Calculated properties

Crystal	System	Theory	Remark	Niobium 3d5/2 core-electron binding energy shift (ΔCEBE) from Nb bonded to 5 Cl in gaseous NbCl5 [eV]
hydroxylated α-Al2O3(0001) slab carrying 15.3 bridging OH groups per square nanometer of surface	Nb atom (bonded to 5 Cl, and to O of the surface) of intact adsorbed NbCl5, coverage 0.73 per nm²	PBEsol ΔSCF on r2SCAN+rVV10 geometries	not checked against measurements; a bond of the surface opens; less sure, as electrons probably drifted into a level that the hole pulls down; less sure for a transition metal in a compound	-2.70